Computed values

Compound	System	Functional	Remark	Result
SiH3Cl adsorbed on Si-terminated CoSi2(111) precovered with 1.3 iPr-amd per nm²	1.49 nm² cell, iPr-amd: N,N'-diisopropylacetamidinate	rev-vdW-DF2	-	longest Si-H bond length within the adsorbate 1.49 Å; Si-Cl bond length within the adsorbate 2.10 Å
SiH₃N(CH₃)₂ adsorbed on a Ni/Si-terminated NiSi(111) slab already carrying 1.9 dmap per nm²	1.54 nm² cell, dmap: 1-dimethylamino-2-propoxide	rev-vdW-DF2	an adsorbed state may be short-lived; the layer has a lower arrangement that the search missed	longest Si-H bond length within the adsorbate 1.69 Å